{"compound": "trigonal V₃MoAl₂C₂", "space_group": "P3m1", "method": "LDA", "remark": "doubtful: it includes the strain energy of another functional's geometry", "enthalpy of formation [eV atom⁻¹]": -0.48}
{"compound": "orthorhombic MoCoSi", "space_group": "Pnma", "method": "PET-OMat-S (machine-learned potential)", "enthalpy of formation [eV atom⁻¹]": -0.50}
{"compound": "monoclinic Hf₂Se₃", "space_group": "C2/m", "method": "SevenNet-0 (machine-learned potential)", "enthalpy of formation [eV atom⁻¹]": -1.28}
{"compound": "CuAl2-type Ta₂Ni", "method": "PET-OMat-S (machine-learned potential)", "enthalpy of formation [eV atom⁻¹]": -0.24}